Simulation summary

compound & symmetry & theory & result \\
\hline
Al$_{5}$Cu & No. 59 & EAM (force field) & B$_{0}$ 120 GPa \\
CuCs$_{3}$S & No. 194 & DFT (PBEsol) & mean atomic volume 50.5 Å³ per atom \\